Calculated properties

With a mean-field microkinetic model on optB88-vdW//rev-vdW-DF2 (worse than guessing on published processes), we obtain for an AB-type thermal ALD process (A = TiF4, B = SiH4) for TiSi2 on Si-terminated TiSi2(111) in the C54 structure (doses: 10 Pa for 2 s then 100 Pa for 10 s, with 5 s purges) (remark: this model missed its lab check; some by-products' volatility is assumed; saturation is unsure, as dense layers rebuild the surface; no growth of TiSi2; that may be false, as this functional puts deposition too far uphill) a net per-cycle Si growth at 200 °C of 0.18 atoms/nm² and a net per-cycle Ti growth at 200 °C of 0.090 atoms/nm².
With a mean-field microkinetic model on r2SCAN+rVV10//rev-vdW-DF2 (worse than guessing on published processes), we obtain for thermal ALD, film: WSi2, starting surface: tetragonal WSi2(112), Si-terminated, pulse sequence: W(CH3)6, SiH2I2 (doses: 10 Pa for 2 s then 100 Pa for 10 s, with 5 s purges) (remark: this model missed its lab check; growth from the precursor alone may be false; the model has no sink for the precursor's carbon, so any that stays limits growth; some by-products' volatility is assumed; saturation is unsure, as dense layers rebuild the surface; no growth of WSi2, with solid SiC favoured; that may be false, as this functional puts deposition too far uphill) a net per-cycle Si growth at 100 °C of 0.00 atoms/nm² and a net per-cycle W growth at 100 °C of 0.00 atoms/nm².